Crystal; Space group; Functional; Remark; ΔE_f [eV atom⁻¹]
Fe3 Ni1; #10; rev-vdW-DF2; -; 0.03
Hf3 N6 Sc2 Y1; #12; PET-OMAD-S (machine-learned potential); -; -2.05
Ir2 Pd1 Si2; #164; r2SCAN meta-GGA; -; -0.57
Ga2 Mg4 N1; #141; mBEEF; doubtful: it includes the strain energy of another functional's geometry; -0.43